First-principles data

low quartz (silicon(IV) oxide), substitutional C impurity at the Si site complexed with a substitutional N impurity at the O site, charge 0, spin 1/2, about C1 symmetry, nucleus: N with 1 C at 1.43 Å and 1 Si at 1.74 Å, part of the defect and with the most spin by DD-PBE0 on HSE06 geometries → isotropic ¹⁴N hyperfine coupling a 37.2 MHz, axial ¹⁴N hyperfine coupling b (A∥ = a + 2b) 42.3 MHz, quadrupole coupling eQVzz/h of ¹⁴N -5.85 MHz, net spin on the atom (in its Voronoi cell) 0.887 electrons
SiCl₂F adsorbate on the Si termination of hexagonal MoSi₂(10-11) by rev-vdW-DF2 (remark: this method missed its lab check) → formation energy (against HF(g), SiH4(g), HCl(g) and H2(g)) -3.58 eV